Computed values

According to LAK on r²SCAN geometries, a Zn atom (bonded to 5 O at 1.94 to 2.40 Å) in amorphous InGaZnO4 (defect-free, quenched sample 1) (remark: such values missed their lab check; a learned potential made the glass) has a ⁶⁷Zn NQCC (C_Q) of -17.4 MHz.

At the LAK on r²SCAN geometries level, a Zn atom (bonded to 4 O; 3.67 Å from the defect) at interstitial H (charge -1; as H on metal; nearest metals Zn at 1.7 Å, In at 1.9 Å, Zn at 2.6 Å, Zn at 2.8 Å and Zn at 3.2 Å) in amorphous ternary oxide containing indium and zinc in a mole ratio of 1 to 3 (remark: such values missed their lab check; a learned potential made the glass; usually not the lowest form at this charge) shows a ⁶⁷Zn NQCC (C_Q) of -21.1 MHz.

At the HSE06 on r²SCAN geometries level, a Zn atom (bonded to 5 O at 1.89 to 2.18 Å) in amorphous In-Ga-Zn oxide (In:Ga:Zn = 4:1:1) (defect-free, quenched sample 3) (remark: such values missed their lab check; a learned potential made the glass) shows a ⁶⁷Zn NQCC (C_Q) of -16.5 MHz.

At the HSE06 on r²SCAN geometries level, a Zn atom (bonded to 4 O; 3.11 Å from the defect) at an O vacancy holding one H (charge +1; as H on metal; the missing O was bonded to 2 Ga and 1 Zn; nearest metals Ga at 1.7 Å, Zn at 2.9 Å, Ga at 3.0 Å, Zn at 3.4 Å and Zn at 3.4 Å) in amorphous ternary oxide containing gallium and zinc in a mole ratio of 1 to 2 (remark: such values missed their lab check; a learned potential made the glass) shows a ⁶⁷Zn NQCC (C_Q) of -19.1 MHz.

According to LAK on r²SCAN geometries, a Zn atom (bonded to 4 O; 2.24 Å from the defect) at interstitial H (charge +1; as a hydroxyl; nearest metals Zn at 2.2 Å, Zn at 2.4 Å, Zn at 2.5 Å, In at 2.6 Å and In at 2.7 Å) in amorphous ternary oxide containing indium and zinc in a mole ratio of 1 to 1 (remark: such values missed their lab check; a learned potential made the glass; includes a lasting rearrangement of the glass) has a ⁶⁷Zn NQCC (C_Q) of 18.6 MHz.

According to HSE06 on r²SCAN geometries, a Zn atom (bonded to 4 O at 1.94 to 2.02 Å) (the lower in coupling of 2 such) in amorphous mixed oxide of indium, gallium and zinc in the atomic proportions 1:3:6 (defect-free, melt-quenched sample 3) (remark: such values missed their lab check; a learned potential made the glass) has a ⁶⁷Zn NQCC (C_Q) of -18.2 MHz.

At the HSE06 on r²SCAN geometries level, a Zn atom (bonded to 4 O; 3.54 Å from the defect) at an O vacancy (charge +2; the missing O was bonded to 1 In, 1 Ga and 2 Zn; nearest metals Zn at 2.1 Å, Zn at 2.1 Å, In at 2.4 Å, Ga at 2.6 Å and In at 3.0 Å) in amorphous mixed oxide of indium, gallium and zinc in the atomic proportions 2:1:3 (remark: such values missed their lab check; a learned potential made the glass) shows a ⁶⁷Zn NQCC (C_Q) of -6.4 MHz.

According to r2SCAN meta-GGA, a Zn atom (bonded to 5 O; 3.20 Å from the defect) at an O vacancy holding one H (charge -1; as H on metal; the missing O was bonded to 1 In, 2 Ga and 1 Zn; nearest metals Ga at 1.6 Å, In at 1.8 Å, Ga at 2.1 Å, Zn at 2.6 Å and Zn at 3.6 Å) in amorphous mixed oxide of indium, gallium and zinc in the atomic proportions 1:2:1 (remark: such values missed their lab check; a learned potential made the glass; metals trap two of the electrons, and in HSE06 such forms are almost never as stable as charge +1) has a ⁶⁷Zn NQCC (C_Q) of -20.6 MHz and an electric-field-gradient (EFG) asymmetry η of 0.30.

According to LAK on r²SCAN geometries, a Zn atom (bonded to 4 O; 2.50 Å from the defect) at interstitial H (charge -1; as a hydroxyl; nearest metals Ga at 2.3 Å, In at 2.4 Å, In at 2.4 Å, Zn at 2.5 Å and Ga at 2.5 Å) in amorphous mixed oxide of indium, gallium and zinc in the atomic proportions 2:2:1 (remark: such values missed their lab check; a learned potential made the glass; it may ionize in a larger cell; metals trap two of the electrons, and in HSE06 such forms are almost never as stable as charge +1) has a ⁶⁷Zn NQCC (C_Q) of 31.2 MHz.

According to HSE06 on r²SCAN geometries, a Zn atom (bonded to 4 O; 2.89 Å from the defect) at interstitial H (charge -1; as a hydroxyl; nearest metals Zn at 2.4 Å, In at 2.6 Å, Zn at 2.6 Å, In at 2.7 Å and Zn at 2.9 Å) in amorphous mixed oxide of indium, gallium and zinc in the atomic proportions 5:1:3 (remark: such values missed their lab check; a learned potential made the glass; it may ionize in a larger cell; metals trap two of the electrons, and in HSE06 such forms are almost never as stable as charge +1; includes a lasting rearrangement of the glass) has a ⁶⁷Zn NQCC (C_Q) of -17.5 MHz.

At the r2SCAN meta-GGA level, a Zn atom (bonded to 4 O; 3.33 Å from the defect) at an O vacancy (charge 0; the missing O was bonded to 1 In, 1 Ga and 1 Zn; nearest metals In at 1.1 Å, Zn at 1.8 Å, Ga at 2.9 Å, Zn at 3.1 Å and Zn at 3.3 Å) in amorphous mixed oxide of indium, gallium and zinc in the atomic proportions 1:1:4 (remark: such values missed their lab check; a learned potential made the glass) shows a ⁶⁷Zn NQCC (C_Q) of -14.2 MHz and an electric-field-gradient (EFG) asymmetry η of 0.60.

According to HSE06 on r²SCAN geometries, a Zn atom (bonded to 4 O at 1.91 to 2.21 Å) in amorphous mixed oxide of indium, gallium and zinc in the atomic proportions 3:1:2 (defect-free, melt-quenched sample 1) (remark: such values missed their lab check; a learned potential made the glass) has a ⁶⁷Zn NQCC (C_Q) of -18.2 MHz.

According to r2SCAN meta-GGA, a Zn atom (bonded to 5 O; 3.77 Å from the defect) at an O vacancy (charge 0; the missing O was bonded to 2 In and 1 Ga; nearest metals Ga at 1.5 Å, In at 1.8 Å, Zn at 3.2 Å, In at 3.3 Å and Zn at 3.4 Å) in amorphous In-Ga-Zn oxide (In:Ga:Zn = 5:1:6) (remark: such values missed their lab check; a learned potential made the glass; includes a lasting rearrangement of the glass) has a ⁶⁷Zn NQCC (C_Q) of 11.4 MHz and an electric-field-gradient (EFG) asymmetry η of 0.58.

According to r²SCAN with semicore states, a Zn atom (bonded to 4 O at 1.89 to 2.06 Å) in amorphous mixed oxide of indium, gallium and zinc in the atomic proportions 1:3:2 (defect-free, melt-quenched sample 2) (remark: such values missed their lab check; a learned potential made the glass) has a ⁶⁷Zn NQCC (C_Q) of -20.5 MHz.

According to r2SCAN meta-GGA, a Zn atom (neighbours O at 1.95, 1.96, 1.97 and 2.07 Å; nearest metal Zn at 2.93 Å; 2.36 Å from the defect) at an O vacancy (charge +2; the missing O was bonded to 2 In and 2 Zn; nearest metals In at 2.2 Å, Zn at 2.3 Å, Zn at 2.4 Å, In at 2.5 Å and In at 3.4 Å) in amorphous mixed oxide of indium, gallium and zinc in the atomic proportions 4:2:3 (remark: such values missed their lab check; a learned potential made the glass) has a ⁶⁷Zn NQCC (C_Q) of 37.2 MHz and an electric-field-gradient (EFG) asymmetry η of 0.10.

At the HSE06 on r²SCAN geometries level, a Zn atom (bonded to 4 O at 1.92 to 2.02 Å) in amorphous ternary oxide containing indium and zinc in a mole ratio of 1 to 5 (defect-free, melt-quenched sample 1) (remark: such values missed their lab check; a learned potential made the glass) shows a ⁶⁷Zn NQCC (C_Q) of -18.2 MHz.

According to HSE06 on r²SCAN geometries, a Zn atom (bonded to 4 O; 2.80 Å from the defect) at interstitial H (charge +1; as a hydroxyl; nearest metals Zn at 2.3 Å, Zn at 2.4 Å, Zn at 2.5 Å, Zn at 2.8 Å and Zn at 3.2 Å) in amorphous ternary oxide containing gallium and zinc in a mole ratio of 1 to 1 (remark: such values missed their lab check; a learned potential made the glass) has a ⁶⁷Zn NQCC (C_Q) of -20.3 MHz.

According to HSE06 on r²SCAN geometries, a Zn atom (neighbours O at 1.93, 1.95 and 1.98 Å; H at 1.64 Å; nearest metal In at 2.82 Å; 1.64 Å from the defect) at interstitial H (charge -1; as H on metal; nearest metals Zn at 1.6 Å, In at 2.0 Å, Zn at 2.8 Å, Zn at 3.5 Å and Zn at 3.6 Å) in amorphous mixed oxide of indium, gallium and zinc in the atomic proportions 2:1:2 (remark: such values missed their lab check; a learned potential made the glass; usually not the lowest form at this charge) has a ⁶⁷Zn NQCC (C_Q) of -19.0 MHz and an electric-field-gradient (EFG) asymmetry η of 0.80.